Ba3Zn4Sn4 (space group Immm) | r²SCAN | 5p orbital population per Ba atom (occupied states): 6.0 | centre of gravity of the occupied Ba 5p states with respect to the Fermi energy: -13.94 eV | 3d orbital population per Zn atom (occupied states): 10 | centre of gravity of the occupied Zn 3d states with respect to the Fermi energy: -7.60 eV | 5s orbital population per Sn atom (occupied states): 1.7 | centre of gravity of the occupied Sn 5s states with respect to the Fermi energy: -7.45 eV
Co2 La2 O7 (space group I4̄) | r2SCAN+U | 5d orbital population per La atom (occupied states): 1.1 | band center ε_5d − E_VBM of occupied La states: -2.75 eV | 4f orbital population per La atom (occupied states): 0.2 | band center ε_4f − E_VBM of occupied La states: -1.81 eV | 3d orbital population per Co atom (occupied states): 6.8 | band center ε_3d − E_VBM of occupied Co states: -4.41 eV